Computed values

rev-vdW-DF2 gives Al(CH3CH(CH2)CH3)2Cl(ads) on aluminum/scandium-terminated Al3Sc(111) a d_min(Al_ads-Al_surf) of 2.85 Å, a shortest Al-Sc distance (adsorbate Al, surface Sc) of 3.27 Å, a shortest Cl-Sc distance (adsorbate Cl, surface Sc) of 2.54 Å, an intra-adsorbate Al–C bond length of 2.01 Å, a d_max(C-C) within the adsorbate of 1.54 Å and an intra-adsorbate Al–Cl bond length of 2.33 Å.